Compound & Space group & System & Functional & Result & lab value \\
\hline
Cu3TaS3Te & R3m, rhombohedral & +1% uniaxial strain along [1-100] & DFT-PBEsol & calculated lowest direct band-gap energy E_dir 2.068 eV & - \\
monoclinic tungsten(VI) oxide & P21/c, monoclinic & +1.5% biaxial strain in the (010) plane & DFT-HSE06 & m_e* 0.37 m_0 & unstrained WO3 (P21/c): electron mass 0.9 m_e (298 K, approximate value) \\
EuNiSn3 & I4mm, tetragonal & - & DFT-r2SCAN & electronic DOS in a window of about ±0.2 eV centered on the Fermi energy 0.422 states/eV per atom; spin polarization P close to the Fermi level 26.71 %; highest spin magnetic moment among all atomic sites 6.519 Bohr magnetons & - \\
NaLiBeGeSe4 & I-4, tetragonal & +1% uniaxial strain along [001], other dimensions held & DFT-PBEsol & hole conductivity effective mass (directional harmonic mean) 0.635 m_0; energy difference ΔE with respect to the unstrained lattice 0.201 meV atom⁻¹; tension-positive uniaxial stress 0.329 GPa & - \\
Hf2TaVS8 & P3m1, trigonal & on the lattice of Hf2TaZrS8 & r2SCAN+rVV10 & spin polarization P close to the Fermi level 49.18 %; highest spin magnetic moment among all atomic sites 1.354 Bohr magnetons & - \\
YZnPb & P63/mmc, hexagonal & - & HISS & calculated E_g 0.00 eV & - \\
Ga6AlInAs7Sb & Cm, monoclinic & -0.5% uniaxial strain along [001] & PET-OMat-S (machine-learned potential) & V/N 25.1 Å³ per atom & - \\
Zr2W2N3 & C2/m & +1.6% uniaxial strain along [100] & DFT-PBEsol & V/N 12.2 Å³ per atom & - \\
InSb3S2Te4 & Pm & +2% biaxial strain in the (001) plane & SevenNet-0+D3(BJ) (machine-learned potential) & energy difference ΔE with respect to the unstrained lattice 3.133 meV atom⁻¹; half-trace of the in-plane stress tensor (compression negative) 0.857 GPa & - \\
Sc5Ag4Cd & P4/mmm, tetragonal & - & DFT-r2SCAN & ρ 6.264 g/cm^3; mean distance to the closest neighbouring atom 2.962 Å; lattice parameter a 3.437 Å; c-axis length 17.25 Å; average distance from the Cd site to its 14 nearest neighbors 3.237 Å & - \\
PtNbMoS6 & P3m1, trigonal & - & DFT-HSE06 & electronic DOS in a window of about ±0.2 eV centered on the Fermi energy 0.233 states/eV per atom & - \\
C12H4I4Te2S4 & P-1 & - & r2SCAN+D3(BJ)-ATM & calculated lowest direct band-gap energy E_dir 0.798 eV & - \\